First-principles data

DD-r2SCAN predicts that the point defect Si<sub>N</sub> in β-Si<sub>3</sub>N<sub>4</sub> in No. 176 (N site with Si coordination number 3 and average bond distance 1.74 Å, supercell moment 1 μB for charge 0, 0 μB for charge -1, metastable atomic arrangement for charge 0) (remark: one charge is never the lowest (negative U); such values missed their lab check) has an emission width at 0 K (electron capture at charge 0) of 0.52 eV and an emission width at 0 K (hole capture at charge -1) of 0.50 eV.
HSE06 + Boltzmann transport with a constant relaxation time gives Sr2Au6Ga3 in R-3c (r2SCAN structure) (remark: the same calculation in r2SCAN missed its lab check on Hall coefficients for a constant mean free path) an ordinary weak-field Hall coefficient at 295 K (negative if electron-like) (field along a) of -13.3 ×10⁻¹⁰ m³/C, an ordinary weak-field Hall coefficient at 295 K (negative if electron-like) (field along c) of -6.17 ×10⁻¹⁰ m³/C and an ordinary weak-field Hall coefficient at 295 K (negative if electron-like) (averaged over directions) of -10.9 ×10⁻¹⁰ m³/C.
transition-state theory on rev-vdW-DF2//r2SCAN+rVV10 predicts that the reaction AlMe3 → C3H8Al* + H* (by C-H scission; AlMe3 = trimethylaluminium) on clean (0001) surface of ruthenium (in-plane cell area 1.01 nm², pressure of the gas 10 Pa) (remark: this method missed its lab check on sticking probabilities; a lower path may exist; other bonds change too; with estimated vibrations) has a log10 of the net rate per site in s⁻¹, ignoring competing reactions (150 °C) of 4.5, a log10 of the net rate per site in s⁻¹, ignoring competing reactions (250 °C) of 4.4, a log10 of the net rate per site in s⁻¹, ignoring competing reactions (350 °C) of 4.4 and a log10 of the net rate per site in s⁻¹, ignoring competing reactions (450 °C) of 4.4.
DFT (PBEsol) gives YNi<sub>2</sub>B<sub>2</sub>C in No. 139 (geometry optimized at the r²SCAN level) a ballistic conductance per area (across the (001) plane) of 0.665 ×10¹⁵ S/m², a ballistic conductance per area (across the (100) plane) of 0.745 ×10¹⁵ S/m², a ballistic conductance per area (across the (110) plane) of 0.790 ×10¹⁵ S/m², a ballistic conductance per area (across the (101) plane) of 0.749 ×10¹⁵ S/m² and a ballistic conductance per area (across the (111) plane) of 0.781 ×10¹⁵ S/m².
r2SCAN+rVV10 predicts that w-GaN:La with La at 33.3% of cation sites ((0001) film, biaxial strain ε = +2%, one Ga<sub>32</sub>La<sub>16</sub>N<sub>48</sub> quasirandom cell, no domain walls) has a clamped-ion elastic constant C33 of 298 GPa.
DFT-LDA predicts that Yb-substituted polar orthorhombic ZrO<sub>2</sub> with Yb on 12.5% of cation sites and 3.12% of the O sites vacant to compensate it (zero stress, single Zr<sub>28</sub>Yb<sub>4</sub>O<sub>62</sub> SQS, single domain, axis 1 ∥ long axis, axis 3 ∥ P (fluorite reference)) (remark: not checked against measurements; the polar phase is strongly distorted; uncertain, as one strain is very soft; the atoms moved further after the cell was relaxed, which leaves some stress) has a piezoelectric constant d31 of 15.9 pm/V, a piezoelectric constant d32 of -10.5 pm/V, a piezoelectric constant d15 of 1.4 pm/V and a piezoelectric constant d24 of 26.5 pm/V.
RPBE gives In at the Σ9 (221)[1-10] symmetric tilt grain boundary in fcc Cu (one solute atom per 0.77 nm²) (remark: only its sign in r2SCAN was checked against measurements) a Rice-Wang change in the work of separation per solute atom (negative if embrittling) (solute at its most stable site on either fracture surface) of -0.78 eV.
LAK on r2SCAN geometries gives a Zn atom (bonded to 4 O at 1.84 to 2.19 Å) in low-density amorphous structure of InGaZnO<sub>4</sub> at 5.53 grams per cubic centimetre (melt-quench model no. 8, without defects) (remark: such values missed their lab check; a learned potential made the glass) a quadrupole coupling C_Q of ⁶⁷Zn of -39.6 MHz.
r2SCAN+rVV10 gives free-standing h-BN monolayer with one B vacancy, the 3 atoms bordering it swapped for O, plus one Re adatom (remark: not checked against measurements; the top is a crossing of two electronic states; assumes that the spin changes freely) a barrier to pass through the sheet from its deepest site of 2.02 eV.
transition-state theory on RPBE//r2SCAN+rVV10 predicts that the reaction Te (adatom) + Si (top layer) → Te (top layer) + Si (adatom) (an adatom's exchange into the top layer) on clean Si(001)-(2×1) (2.36 nm² slab cell) (remark: not checked against measurements; a structure isn't fully relaxed) has a log10 of the rate constant of crossing the barrier in s⁻¹ (400 °C) of -1.8, a log10 of the rate constant of crossing the barrier in s⁻¹ (600 °C) of 1.6, a log10 of the rate constant of crossing the barrier in s⁻¹ (800 °C) of 3.8 and a log10 of the rate constant of crossing the barrier in s⁻¹ (1000 °C) of 5.2.
B2GP-PLYP-D3(BJ)//ωB97X-D3(BJ) predicts that dissociative electron capture by gaseous PbH<sub>2</sub> to give PbH⁻ and atomic hydrogen (remark: not checked against measurements) has a thermochemical threshold energy at 0 K of 1.26 eV.
a collision-limit estimate on PBE0-D3(BJ) predicts that the gas-phase reaction ReCp(CO)2(SMe2) → ReCp(CO)(SMe2) + CO (remark: not checked against measurements) has a log10 of an upper bound on the high-pressure rate constant in s⁻¹ (200 °C) of -14.0, a log10 of an upper bound on the high-pressure rate constant in s⁻¹ (300 °C) of -8.3 and a log10 of an upper bound on the high-pressure rate constant in s⁻¹ (400 °C) of -4.3.
transition-state theory on r2SCAN+rVV10 gives the reaction MoO2Cl2 → MoOCl2* + O* at a full inhibitor layer of acetylacetone (enol) (bound by Hacac → C5H7O2* + ½ H2; 2.7 per nm²) on clean (0001) surface of cobalt (in-plane cell area 1.47 nm², pressure of the gas 10 Pa) (remark: not checked against measurements; from a constrained structure, not a true saddle; the inhibitors move aside, over an unknown barrier; the top may be a constrained point on the way into the layer; with estimated vibrations) a log10 of the reverse rate constant in s⁻¹ (400 °C) of 4.7.
RPBE-D3//r2SCAN+rVV10 predicts that (benzene)(1,3-cyclohexadiene)ruthenium adsorbed on amorphous SiO2 with 2.1 OSiMe3 and 2.1 OH per nm² (molecular adsorption, coverage 0.69 nm⁻²) (remark: not checked against measurements; one small patch, and a learned potential made the glass; the surface is metastable, as it has a lower form) has an adsorption energy (negative if bound) of -0.74 eV.
DFT-LDA gives wurtzite AlN co-doped with Be (25% of cation sites) and Sn (25% of cation sites) (cell and ions relaxed to zero stress, single Al<sub>24</sub>Be<sub>12</sub>Sn<sub>12</sub>N<sub>48</sub> SQS cell) a longitudinal sound speed along c at open circuit of 8.61 km/s.
hybrid DFT (HSE06) gives the point defect H<sub>O</sub> in WO<sub>3</sub> in No. 14 (4e position, CN = 2 (W), average neighbour distance 1.91 Å) a distance from the H atom to its nearest neighbour, W (charge +1) of 1.91 Å, a displacement of the H atom from the lattice site (charge +1) of 0.11 Å, a distance from the H atom to its nearest neighbour, W (charge 0) of 1.91 Å and a displacement of the H atom from the lattice site (charge 0) of 0.14 Å.
r2SCAN+rVV10 predicts that the reaction (O)2Al(OiPr)* + H2O → (O)2Al(OH)* + iPrOH (co-reactant's ligand exchange; following O-H* + AlMe2(OiPr) → O-AlMe(OiPr)* + CH4 and then O-H* + O-AlMe(OiPr)* → (O)2Al(OiPr)* + CH4; the grafted Al is bonded to one Al, two O and one OH of the surface) on hydroxylated α-Al<sub>2</sub>O<sub>3</sub>(0001) with 15.3 bridging OH/nm² (1.37 nm² slab cell) has a length of the new Al-O bond in the product of 1.70 Å.
r2SCAN+rVV10 predicts that one Ar atom in Si<sub>40</sub>O<sub>70</sub> model of amorphous SiOₓ with x = 1.75 (diffusion bottleneck of a single cell, in an Si7O7 ring, centered 1.96 Å from the closest atom of the guest-free glass, closest contact d(Ar–O) = 2.60 Å) (remark: the glass is a bond-switching model) has a length of the hop over the barrier of 9.0 Å, a largest net move of an atom of the glass in the hop over the barrier of 0.0 Å, a barrier of that single hop from its shallower side (at coarser settings) of 1.39 eV and a barrier of that single hop from its deeper side (at coarser settings) of 1.41 eV.
optB88-vdW//rev-vdW-DF2 gives η2-CuAl a harmonic enthalpy of formation at 298 K of -0.225 eV/atom.
ωB97X-D3(BJ) predicts that gaseous SiH3CH2SiH2Me (name: 1,3-disilabutane) has a zero-point energy of 2.910 eV.
transition-state theory on r2SCAN+rVV10 predicts that one triplet O2 molecule in amorphous SiBCN with 8% H (modelled as Si28B24N54C8H10) (at one cell's bottleneck, centred 0.59 Å from the nearest atom of the undisturbed glass, closest contact O to Si 1.92 Å) (remark: not checked against measurements; the glass is a bond-switching model; bonds of the glass change; the search can miss sites where the gas takes an electron or reacts; may hold only below about 10^5 Pa; for the intact gas, which may also react with the glass; the gas reacts beyond the saddle; counted from a lower form of the glass; the gas is partly an ion, which semilocal DFT favours; some of the gas's spin passes to the glass; another electronic state may be lower; uncertain by an order of magnitude or more; a real film may be far more permeable) has a log10 of the permeability in mol/(m s Pa) (that cell's, dilute gas, 25 °C) of -52.1.
HSE06 (relaxed in HSE06) predicts that chlorine incorporated in place of oxygen in an amorphous Ga-Zn-O network (Ga-to-Zn ratio of 1 to 1) (O site with bonds to Ga (1.83, 1.88 Å) and Zn (1.99 Å) before defect formation, ε<sub>F</sub> at the CBM, μ = ½E(Cl<sub>2</sub>) and ½E(O<sub>2</sub>)) (remark: a learned potential made the glass; not checked against measurements; one site in one model; includes a lasting rearrangement of the glass) has a formation energy (charge +1) of 2.69 eV.
r2SCAN+rVV10 on rescaled r2SCAN geometries predicts that the point defect O<sub>i</sub> in Pd in No. 225 (H<sub>2</sub>O/H<sub>2</sub> atmosphere at 1 bar per gas, in the absence of compound formation) (remark: the same calculation in r2SCAN missed its lab check on heats of solution; run without spin, though r2SCAN would give the crystal moments) has a log10 of the solubility in O atoms per host atom (100 °C) of -39.8, a log10 of the solubility in O atoms per host atom (400 °C) of -22.9 and a log10 of the solubility in O atoms per host atom (800 °C) of -14.9.
rev-vdW-DF2 gives Mo(CH3NCH2)(N(CH3)2)3 adsorbed on Mo(110) precovered with 14.3 Si per nm² (simulation cell of 1.75 nm² in the surface plane) (remark: this method missed its lab check on clean surfaces; an adsorbed state may be short-lived) a formation energy (against Mo(s), CH4(g), NH3(g) and H2(g)) of 6.64 eV and a change in adsorption energy from the clean surface (positive if weaker) of 1.95 eV.